Calculated properties

r2SCAN+U run on iron hafnium fluoride FeHfF6 in No. 2 (remark: the magnetic order is undecided) finished: max. atomic moment = 3.49 μ_B, spontaneous magnetization = 0.38 T, energy by which FM order is favored over the best competing order = -6 meV per magnetic atom
r2SCAN+U+rVV10 run on H6NiO6V in No. 1 finished: max. atomic moment = 1.69 μ_B, spontaneous magnetization = 0.00 T, energy by which FM order is favored over the best competing order = -5 meV per magnetic atom
DFT (PBE) run on titanium manganese cobalt antimonide TiMnCo2Sb2 in No. 115 finished: max. atomic moment = 3.33 μ_B, spontaneous magnetization = 0.35 T, abs(P(E_F)) = 100 %, energy by which FM order is favored over the best competing order = 8 meV per magnetic atom
DFT (PBE) run on cesium gadolinium oxide Cs5GdO4 in No. 146 finished: max. atomic moment = 6.73 μ_B, spontaneous magnetization = 0.27 T, energy by which FM order is favored over the best competing order = 0.0 meV per magnetic atom
DFT (PBE) run on lithium gadolinium manganese oxide LiGd2MnO6 in No. 14 finished: max. atomic moment = 6.79 μ_B, spontaneous magnetization = 1.68 T, abs(P(E_F)) = 100 %, energy by which FM order is favored over the best competing order = 8 meV per magnetic atom
r2SCAN+rVV10 run on ClCo2K2Te2 in No. 65 finished: max. atomic moment = 1.98 μ_B, spontaneous magnetization = 0.00 T, energy by which FM order is favored over the best competing order = -33 meV per magnetic atom
r2SCAN+U+rVV10 run on I2OV in No. 44 (remark: the magnetic order is undecided) finished: max. atomic moment = 0.81 μ_B, spontaneous magnetization = 0.11 T, energy by which FM order is favored over the best competing order = 0.3 meV per magnetic atom
DFT (r2SCAN) run on sodium manganese phosphide Na10Mn13P12 in No. 25 (remark: the magnetic order is undecided) finished: max. atomic moment = 4.18 μ_B, spontaneous magnetization = 0.09 T, energy by which FM order is favored over the best competing order = -498 meV per magnetic atom
r2SCAN+U+rVV10 run on LaMoO3 in Pnma finished: max. atomic moment = 1.65 μ_B, spontaneous magnetization = 0.00 T, energy by which FM order is favored over the best competing order = -96 meV per magnetic atom
DFT (r2SCAN) run on chromium molybdenum fluoride CrMoF6 in No. 225 finished: max. atomic moment = 2.34 μ_B, spontaneous magnetization = 0.00 T, energy by which FM order is favored over the best competing order = -123 meV per magnetic atom
r2SCAN+rVV10 run on barium gadolinium thorium arsenide BaGdTh2As4 in No. 166 (remark: the magnetic order is undecided) finished: max. atomic moment = 7.06 μ_B, spontaneous magnetization = 0.00 T, abs(P(E_F)) = 0.0 %, energy by which FM order is favored over the best competing order = -1 meV per magnetic atom
DFT (r2SCAN) run on rubidium nickel chromium fluoride RbNiCrF6 in No. 216 finished: max. atomic moment = 2.45 μ_B, spontaneous magnetization = 0.47 T, energy by which FM order is favored over the best competing order = 14.5 meV per magnetic atom